Calculated properties

DFT-LDA predicts that I incorporated on the S sublattice (IS) in Al$_4$TeSe$_2$S (P3m1) (1 in 4) (remark: doubtful) has a net spin magnetic moment per cell of 0.124 Bohr magnetons and a max. atomic spin moment m$_s$ of 0.028 Bohr magnetons.
GGA-PBEsol predicts that In incorporated on the Mg sublattice (InMg) in lithium niobate-type magnesium titanate (1 in 8) has a net spin magnetic moment per cell of 1 Bohr magnetons and a max. atomic spin moment m$_s$ of 0.122 Bohr magnetons.
HSE predicts that a neutral Pd vacancy defect (VPd) (site 1 of 2) in CrPtPd$_6$ (P4/mmm) (32-atom cell) (remark: doubtful) has a net spin magnetic moment per cell of 8.695 Bohr magnetons.
AM05 gives Sb incorporated on the Se sublattice (SbSe) (site 2 of 5) in Cd$_6$Zn$_2$Se$_5$Te$_3$ (P3m1) (1 in 15) (remark: doubtful) a net spin magnetic moment per cell of 0.369 Bohr magnetons and a max. atomic spin moment m$_s$ of 0.105 Bohr magnetons.
HSE gives vanadium incorporated on the Ga sublattice in chalcopyrite copper gallium telluride (1 in 10) a net spin magnetic moment per cell of 2 Bohr magnetons and a max. atomic spin moment m$_s$ of 2.216 Bohr magnetons.
r²SCAN gives Te incorporated on the In sublattice (TeIn) in wurtzite indium antimonide (5.56% Te) (remark: doubtful: the moment doesn't fit the electron count, so bands are partly filled on this k-mesh) a net spin magnetic moment per cell of 0.750 Bohr magnetons and a max. atomic spin moment m$_s$ of 0.207 Bohr magnetons.
GGA-PBEsol predicts that I incorporated on the S sublattice (IS) (site 4 of 4) in 8H-zinc sulfide (P6$_3$mc) (3.12% I) (remark: doubtful: the moment doesn't fit the electron count, so bands are partly filled on this k-mesh) has a net spin magnetic moment per cell of 0.774 Bohr magnetons and a max. atomic spin moment m$_s$ of 0.038 Bohr magnetons.
AM05 predicts that a neutral S vacancy defect (VS) (site 3 of 3) in La$_3$CoGaS$_7$ (P6$_3$) (24-atom cell) (remark: doubtful: the moment doesn't fit the electron count, so bands are partly filled on this k-mesh) has a net spin magnetic moment per cell of 5.819 Bohr magnetons and a max. atomic spin moment m$_s$ of 2.203 Bohr magnetons.
BEEF-vdW predicts that H incorporated on the O sublattice (HO) in scheelite hafnium germanate (1 in 16) has a net spin magnetic moment per cell of 1 Bohr magnetons and a max. atomic spin moment m$_s$ of 0.283 Bohr magnetons.
PBEsol+U gives Nb incorporated on the Hf sublattice (NbHf) in HfGaF$_5$ (C2/c) (1 in 4) a net spin magnetic moment per cell of 1 Bohr magnetons and a max. atomic spin moment m$_s$ of 0.761 Bohr magnetons.
GGA-PBEsol predicts that a neutral O interstitial in PbZrO3 (Imma) (30-atom cell) has a net spin magnetic moment per cell of 2 Bohr magnetons and a max. atomic spin moment m$_s$ of 0.930 Bohr magnetons.
r2SCAN+D3(BJ) gives a neutral As vacancy defect (VAs) in NaBeAs (P6$_3$/mmc) (54-atom cell) a net spin magnetic moment per cell of 1 Bohr magnetons and a max. atomic spin moment m$_s$ of 0.038 Bohr magnetons.